When a nanosheet of W2SSe3 (No. 12) (2L) is calculated with PBE+D3(BJ), the calculated band gap is 1.31 eV.